Computed values

At the DFT-HSE06 level, La3IrNi2Sn3 (P31m) shows a N(E) within ~0.4 eV of E$_F$ of 0.344 states/eV per atom. At the DFT-PBEsol level, As3 In5 P1 Sb1 (No. 44) shows an atomic volume of 29 Å³/atom. According to DFT-PBEsol, a (100)-oriented surface of Ag1 Cu1 In2 S4 (No. 121) (8.5 Å film) has an E$_{vac}$ − E$_{VBM}$ of 5.8 eV. At the DFT-r2SCAN level, Ge2 Mg1 Pd1 Sr1 (No. 119) shows an atomic volume of 21 Å³/atom. At the DFT-r2SCAN level, Y3NiSn5 (P-62m) shows a N(E) within ~0.2 eV of E$_F$ of 0.555 states/eV per atom. At the rMS-RPBEl level, MgLa2Co2 (Immm) shows a N(E) within ~0.2 eV of E$_F$ of 0.657 states/eV per atom. According to DFT-r2SCAN, Pt substituting for Au in SrAu2Ga (P63/mmc) (1 in 16) has an energy of substitution of -0.6 eV. According to rev-vdW-DF2, Nb2 S5 Te3 V2 (No. 6) has an optical reflectance for 589 nm light of 39.19 %, an index of refraction at 589 nm of 3.731, a k (589 nm) of 1.469, an index of refraction at 193 nm of 1.411 and a k (193 nm) of 1.752. At the DFT-HSE06 level, a neutral N vacancy (site 6 of 8) in Al6 In1 N8 Sc1 (No. 156) (64-atom cell, from the pure elements) (remark: doubtful: it includes the strain energy of another functional's geometry) shows an E$_f$ of 5.6 eV. According to DFT-r2SCAN, Hf substituting for Ti (14-fold site) in Ti5MoBi2 (I4/mmm) (1 in 20) has a N(E) within ~0.4 eV of E$_F$ of 0.855 states/eV per atom. According to DFT-r2SCAN, Co2 Ni3 Pd1 (No. 12) has a computed electronic band gap of 0.0 eV. At the DFT-PBEsol level, Ru (No. 225) shows a N(E) within ~0.4 eV of E$_F$ of 1.029 states/eV per atom. According to MS2, As1 Ge1 Mg1 Sb1 (No. 24) has a formation energy per atom of -0.2 eV per atom. At the r²SCAN+D3(BJ)-ATM level, a (110)-oriented surface of Al4 Ir5 W1 (No. 123) (6.2 Å film) shows a surface energy per unit area of 2.8 J/m². At the DFT (LDA) level, substitutional P on the S site (next to 4 Cd) in Cd3 S2 Te2 Zn1 (No. 6) (1 in 8) (remark: doubtful: it includes the strain energy of another functional's geometry) shows an energy of substitution of 2.1 eV. According to MACE-MPA-0+D3(BJ) (machine-learned potential), the (001) surface of NdY3S6 (P21/m) (10.6 Å film) has a surface energy per unit area of 1.1 J/m².